Calculated properties

We ran vdW-DF2 on an arsenic-for-oxygen substitution (AsO) (next to 1 Cu) in CuCa<sub>2</sub>O<sub>3</sub> [Immm] (1 in 15) and found that its density of states within about 0.4 eV of the Fermi energy is 0.257 states/eV per atom.
We ran GGA-PBEsol on an iron-for-titanium substitution (FeTi) in InTi<sub>2</sub>N [P6<sub>3</sub>/mmc] (1 in 16) and found that its density of states within about 0.4 eV of the Fermi energy is 0.543 states/eV per atom, its DOS spin polarization near E<sub>F</sub> is -5.24 %, its net μ<sub>spin</sub> per cell is 2.596 Bohr magnetons and its maximum atom-resolved spin moment is 2.181 Bohr magnetons.
When Sn<sub>3</sub>RuFe<sub>2</sub> [Imma] is calculated with GGA-PBEsol, the density of states within about 0.4 eV of the Fermi energy is 0.756 states/eV per atom, the DOS spin polarization near E<sub>F</sub> is -58.04 %, the max. Γ phonon freq. (computed cell) is 259.4 cm-1, the maximum atom-resolved spin moment is 2.194 Bohr magnetons and the formation energy referenced to the P6/mmm phases of FeSn and RuSn is -47.28 meV/atom.
We ran BEEF-vdW on Au<sub>2</sub>Ti [I4/mmm] and found that its density of states within about 0.4 eV of the Fermi energy is 0.666 states/eV per atom, its DOS spin polarization near E<sub>F</sub> is 29.71 % and its maximum atom-resolved spin moment is 0.342 Bohr magnetons.
When neutral hydrogen at an interstitial site (H<sub>i</sub>) in Ta<sub>2</sub>TiZrSi<sub>8</sub> [Amm2] (36-atom cell) is calculated with r²SCAN+SOC, the density of states within about 0.4 eV of the Fermi energy is 0.393 states/eV per atom.
We ran AM05 on In substituting for W (11-fold site) in WAl4 [Cm] (1 in 9) and found that its density of states within about 0.4 eV of the Fermi energy is 0.273 states/eV per atom.
When AgCuPd<sub>3</sub>Sb [Pm] is calculated with MS0, the density of states within about 0.4 eV of the Fermi energy is 0.359 states/eV per atom.
When Au<sub>3</sub>LiNa<sub>2</sub> [P6<sub>3</sub>/mmc] is calculated with r²SCAN, the density of states within about 0.4 eV of the Fermi energy is 0.241 states/eV per atom.